Calculated properties

| Formula | Symmetry | System | Method | Remark | Result |
|---|---|---|---|---|---|
| NbIr | Pmma | Fe at the Nb position (site 2 of 2), 1 out of 12 | r2SCAN+rVV10 | doubtful | total magnetization of the cell 2.062 μ_B |
| ordered In₀.₃₇₅Ga₀.₃₇₅Al₀.₂₅P | Pm | - | hybrid DFT (HSE06) | - | calculated widest band gap in the vicinity of the Fermi level 1.899 eV; calculated E_LUMO − E_HOMO 1.899 eV |
| VMnFeAl | F-43m | - | DFT (r2SCAN) | doubtful | electronic DOS in a window of about ±0.2 eV centered on the Fermi energy 0.552 states/eV per atom; avg. Fermi velocity v_F 2.253 10⁵ m/s; spin polarization ratio near the Fermi energy -99.11 %; largest on-site spin moment 1.474 μ_B |
| Ga₃B₁₅P₁₇O | P31m | - | DFT (LDA) | - | electronic DOS in a window of about ±0.4 eV centered on the Fermi energy 0.080 states/eV per atom |
| Co₃Zn | R-3m | (10-10) facet, 6.5 Å thick film | DFT-PBEsol | - | average nearest-neighbor distance ⟨d_NN⟩ 2.392 Å; distance between the top and bottom atomic planes of the slab 5.713 Å; minimum nearest-neighbour distance 2.309 Å |
| Pt₂Pd₈Sn | P-1 | - | hybrid DFT (HSE06) | - | electronic DOS in a window of about ±0.4 eV centered on the Fermi energy 0.813 states/eV per atom |
| VRh | P4/mmm | Ru substituting for V, 1 in 16 | DFT-PBEsol | - | electronic DOS in a window of about ±0.4 eV centered on the Fermi energy 1.026 states/eV per atom; spin polarization ratio near the Fermi energy 0.31 %; total magnetization of the cell 0.304 μ_B; largest on-site spin moment 0.165 μ_B |
| LaBiO₂Te | I4mm | (100) facet, 6.1 Å thick film | HSE03 | - | ionisation energy 4.69 eV |
| PtPdS₄ | P2₁/c | I at the S position (next to 2 Pd and 1 S), 12.5% I doping | hybrid DFT (HSE06) | - | calculated widest band gap in the vicinity of the Fermi level 0.549 eV; calculated E_LUMO − E_HOMO 0.000 eV |
| ordered In₀.₄Ga₀.₂Al₀.₄N | I-4m2 | neutral Al monovacancy, 50-atom supercell, elemental reference states | DFT-PBEsol | - | ΔE_f 9.14 eV |
| SrSbAsO₆ | P312 | neutral As interstitial, cell size N_atoms = 27 | DFT (r2SCAN) | - | largest host-atom relaxation distance 1.534 Å |
| LaSc₃Zn₄ | P4/mmm | Ta at the Sc position (site 2 of 3), 1 out of 12 | rev-vdW-DF2 | doubtful: it includes the strain energy of another functional's geometry | substitution energy E_sub 1.93 eV |
| NaGaO2 | Pna21 | (010) surface, 3.6 Å film | hybrid DFT (HSE06) | - | calculated band gap E_g 3.78 eV |
| CaInBr₃ | Cmcm | (110) facet, 8.0 Å thick film | DFT-PBEsol | - | conduction band minimum below the vacuum level 2.98 eV |
| MgAl₁₀O₁₆ | R3m | - | r2SCANh | - | calculated widest band gap in the vicinity of the Fermi level 6.464 eV; calculated E_LUMO − E_HOMO 6.464 eV |
| IrGe | Pnma | (100) facet, 11.1 Å thick film | DFT-PBEsol | - | surface energy 2.32 J/m² |
| ZrAgAl | Cmcm | (100) surface, 9.3 Å film | DFT-PBEsol | - | electronic DOS in a window of about ±0.2 eV centered on the Fermi energy 0.556 states/eV per atom |
| 2H-CuAlO₂ | P6₃/mmc | (10-10) facet, 4.9 Å thick film | BEEF-vdW | doubtful: it includes the strain energy of another functional's geometry | surface energy 0.89 J/m² |
| BaPd₂Ga | P6₃/mmc | (10-10) facet, 11.4 Å thick film | HISS | - | electronic DOS in a window of about ±0.2 eV centered on the Fermi energy 0.556 states/eV per atom |
| Zr8N2O | C2/m | neutral N vacancy, 33-atom cell, from the pure elements | r2SCAN+SOC | doubtful: it includes the strain energy of another functional's geometry | ΔE_f 4.50 eV |
| Sc₄Pt₂AgZn | R-3m | neutral Zn monovacancy, 32-atom supercell, elemental reference states | PET-OMAD-S (machine-learned potential) | - | ΔE_f 0.81 eV |
| nevskite (BiSe) | - | Ta at the Bi position (site 1 of 3), 1 out of 18 | DFT (LDA) | doubtful: the moment doesn't fit the electron count, so bands are partly filled on this k-mesh | calculated E_LUMO − E_HOMO 0.000 eV |
| LaZnAl | C2/m | (110) facet, 11.8 Å thick film | DFT (r2SCAN) | - | surface energy 1.34 J/m² |
| CaAu₃Zn₃ | P6₃/m | (0001) facet, 10.5 Å thick film | DFT (r2SCAN) | - | average nearest-neighbor distance ⟨d_NN⟩ 2.606 Å; distance between the top and bottom atomic planes of the slab 8.958 Å; minimum nearest-neighbour distance 2.517 Å |
| La₂PdCu₃Sn₄ | C222 | Sb at the Sn position (site 2 of 3), 1 out of 12 | hybrid DFT (HSE06) | - | substitution energy E_sub -0.15 eV |
| Y₂Ge | P31m | - | r2SCAN+SOC | - | electronic DOS in a window of about ±0.4 eV centered on the Fermi energy 1.088 states/eV per atom |
| Sr₄Ag | Fdd2 | (010) facet, 3.8 Å thick film | hybrid DFT (HSE06) | - | electron work function 2.54 eV |
| VRuCoSi₃ | R3m | neutral vanadium interstitial, cell size N_atoms = 24 | DFT (r2SCAN) | - | largest host-atom relaxation distance 2.045 Å |
| FeSeS | P2₁/c | neutral Se-on-S antisite, 24-atom supercell, elemental reference states | DFT (LDA) | doubtful: it includes the strain energy of another functional's geometry | ΔE_f 0.39 eV |
| MgLa3Al2 | P4/mmm | (110) surface, 10.6 Å film | DFT (r2SCAN) | - | electron work function 2.83 eV |
| BaCu2Sb2Se6 | P-1 | - | hybrid DFT (HSE06) | - | calculated minimum direct band gap 1.399 eV |
| Hf₅Si₃ | P6₃/mcm | Ge at the Si position, 1 out of 18 | DFT-PBEsol | - | substitution energy E_sub 0.14 eV |